{"compound": "LaFeTeO6", "space_group": "P-31c", "method": "r²SCAN+U", "mass per unit volume [g/cm3]": 5.67, "energy relative to competing phases [meV/atom]": -24}
{"compound": "Y2Co2Al", "space_group": "Immm", "method": "r2SCAN", "specific surface energy of the easiest face in its most favourable termination [J m⁻²]": 0.88, "electron work function for the energetically most favorable surface orientation and termination [eV]": 2.90}